compound, symmetry, system, theory, remark, hole mobility parallel to c at T = 300 K [cm² V⁻¹ s⁻¹]
SiGe, P-6m2, at 1.5 GPa, PBEsol on HSE06 bands + spin-orbit coupling, -, 2285
InNH2, P3m1, -, PBEsol on HSE06 bands + spin-orbit coupling, doubtful, 0.206